Computed values

crystal & space group & system & functional & remark & result \\
\hline
β-Ga2O3 & C2/m & N on O's site next to S on O's site, charge +1, on the O site with 3 Ga at 1.84 to 1.94 Å, atom: N with 1 S at 1.73 Å and 3 Ga at 1.96 to 2.06 Å, part of the defect & r²SCAN & - & Bader charge of N (ground state) -1.35 e \\
ferroelectric Pca2_1 Hf$_{0.5}$Zr$_{0.5}$O$_{2}$(001) film sandwiched between Ti-terminated TiN(111) electrodes under short-circuit conditions & - & t = 8 cation planes, cation-ordered alloy, rock-salt TiN strained to lattice-match the film, sharp single-domain model, P measured from the cubic fluorite phase, Al substituted for the electrode metal in its first plane at the top interface, P directed toward the top interface & RPBE on r2SCAN+rVV10 geometries & not checked against measurements; electrons in the film probably pin an interface's barrier; the film became distorted at an interface; the reference film became distorted at an interface & shift of the top interface's electron barrier from the unmodified interface's -0.10 eV \\
bare NiSi(010), in the setting Pnma, whose b is the shortest axis & - & N atom (bonded to 2 C and Ta; N-C 1.45 Å, N-Ta 1.94 Å; one of 2 alike) of intact adsorbed Ta(NMe2)5, coverage 0.44 per nm² & r2SCAN on r2SCAN+rVV10 geometries & the thin slab distorts; the surface is metastable, as it has a lower form; at best metastable, as a reacted form is lower & Bader charge of N (ground state) -1.25 e; range of the initial-state N 1s shifts over the like atoms (highest less lowest) 0.09 eV \\
wurtzite AlN & P63mc & W on Al's site, charge -1, spin 2, about Cs symmetry, nucleus: Al with 4 N at 1.83 to 1.90 Å, 3.32 Å from the atom with the most spin, mean of 2 alike & HSE & sensitive to the k-mesh; the isotropic part lacks core polarization & principal ²⁷Al hyperfine value (smallest in size) 8.63 MHz; principal ²⁷Al hyperfine value (middle in size) 9.11 MHz; principal ²⁷Al hyperfine value (largest in size) 10.4 MHz \\
amorphous InGaO_x (In/Ga = 1/2) & - & O atom (bonded to 3 Ga; 3.72 Å from the defect) at an O vacancy holding one H (charge +1; as H on metal; the missing O was bonded to 1 In and 2 Ga; nearest metals Ga at 1.9 Å, In at 2.2 Å, Ga at 2.3 Å, Ga at 3.1 Å and Ga at 3.7 Å) & HSE06 on r2SCAN geometries & such values missed their lab check; a learned potential made the glass & quadrupole coupling C_Q of ¹⁷O 6.90 MHz \\
amorphous In-Ga-Zn oxide (In:Ga:Zn = 1:4:1) & - & O vacancy (charge +1; the missing O was bonded to 3 Ga; nearest metals Ga at 1.8 Å, Ga at 2.1 Å, Ga at 3.0 Å, Zn at 3.1 Å and Ga at 3.5 Å) & r²SCAN & not checked against measurements; a learned potential made the glass; this form is never the stable one in HSE06 & standard deviation of the whole ESR pattern from In, Ga and H hyperfine splittings 104.4 mT; standard deviation of the whole ESR pattern from In, Ga and H hyperfine splittings (without the nucleus that adds most) 38.6 mT; participation ratio of the spin (as a share of a cell of about 170 atoms) 0.032 \\
sphalerite ZnTe & - & Zn-site Sb, total spin moment of 1 μB in the +2 charge state and 0 μB in the +1 charge state & DD-r2SCAN + one-dimensional multiphonon theory with HSE06 coupling & other routes probably dominate; such values missed their lab check badly, and real capture can be far faster & direct multiphonon capture cross-section at 300 K (hole capture at charge +1) 2.4e-19 cm² \\
gas-phase oxidative addition NbHCp2 + H2O → NbH2Cp2(OH) & - & - & ωB97X-D3(BJ) & - & reaction entropy at 298 K and 1 bar -170.2 J/(mol K); zero-point contribution to the reaction enthalpy 9.1 kJ/mol \\
S GB diffusion in bcc Mo (along the Σ3(112)[1$\bar{1}$0] STGB) & - & - & RPBE & the same calculation in r2SCAN missed its lab check & energy of the substitutional S above the most stable state of S there 0.00 eV; energy of the S interstitial or interstitialcy above the most stable state of S there 0.87 eV \\
Cr at the coincidence interface of Mo(110) with Ti-terminated TiN(111) & - & one solute atom per 0.98 nm², matched at 14:13 surface cells, rotated by 0.8°, TiN strained by 0.2% and -2.7% & RPBE & not checked against measurements; an idealized interface, with no sites tried inside the TiN & segregation energy from a substitutional site in bulk Mo (negative if bound) (most stable site) 0.01 eV \\
the gas-phase abstraction Hf(CH3O)4 + Br → Hf(CH3O)3(HCHO) + HBr & - & - & collision-limit rate theory on PW6B95-D3(BJ)//ωB97X-D3(BJ) & not checked against measurements; no saddle was found, and the real rate may be far lower & log10 of an upper bound on the rate constant in cm³ molecule⁻¹ s⁻¹ (100 °C, high-pressure limit) -10.1; log10 of an upper bound on the rate constant in cm³ molecule⁻¹ s⁻¹ (200 °C, high-pressure limit) -9.6; log10 of an upper bound on the rate constant in cm³ molecule⁻¹ s⁻¹ (300 °C, high-pressure limit) -9.5; log10 of an upper bound on the rate constant in cm³ molecule⁻¹ s⁻¹ (400 °C, high-pressure limit) -9.4 \\
amorphous In-Ga-Zn oxide (In:Ga:Zn = 1:3:2) & - & Ga atom (bonded to 4 O; 3.25 Å from the defect) (the 2nd highest in shift of 3 such) at interstitial H (charge -1; as a hydroxyl; nearest metals Ga at 2.4 Å, Zn at 2.4 Å, In at 2.7 Å, Ga at 3.0 Å and Ga at 3.0 Å) & r²SCAN & not checked against measurements; a learned potential made the glass; metals trap two of the electrons, and in HSE06 such forms are almost never as stable as charge +1; without the cell's charged background, about 0.2 eV higher per unit of positive charge; with the core hole its sign may differ & initial-state Ga 1s binding-energy shift (relative to its element's mean in the defect-free film) -0.05 eV; initial-state Ga 1s binding-energy shift (relative to the same atom without the defect) -0.02 eV \\
amorphous oxide with a metal composition of In:Ga:Zn = 3:2:1 & - & O atom (bonded to 4 In at 2.12 to 2.31 Å), defect-free, melt-quenched sample 7 & r2SCAN with semicore states & such values missed their lab check; a learned potential made the glass & quadrupole coupling C_Q of ¹⁷O -1.89 MHz \\
TiSi & Pnma & V on Si's site & PBEsol on r2SCAN geometries & - & magnetic moment of V 0 μB \\
SiO2 on the polar faces of Al0.25Ga0.75N & - & Ga atom (bonded to 3 N at 2.01 to 2.03 Å; 0.0 Å from the defect's centre; 0.5 Å into the Al0.25Ga0.75N from the interface at the metal face (0001) of Al0.25Ga0.75N) at a Ga dangling bond (backed by three N) (charge 0; spin moment 1 μB; 0.5 Å into the Al0.25Ga0.75N from the interface at the metal face (0001) of Al0.25Ga0.75N) in a stack & HSE & one small model of the interface & intrinsic-atomic-orbital (IAO) charge of Ga (ground state) 0.63 e \\
SiH$_{3}$N(CH$_{3}$)$_{2}$ adsorbed on the N(CH$_{3}$)$_{2}$-precovered Si-terminated NbSi$_{2}$(10$\bar{1}$2) surface (3.9 N(CH$_{3}$)$_{2}$/nm²) & - & surface cell area 1.53 nm² & r2SCAN+rVV10//rev-vdW-DF2 & the same calculation in rev-vdW-DF2 missed its lab check on clean surfaces; an adsorbed state may be short-lived & adsorption energy (negative if bound) -0.41 eV \\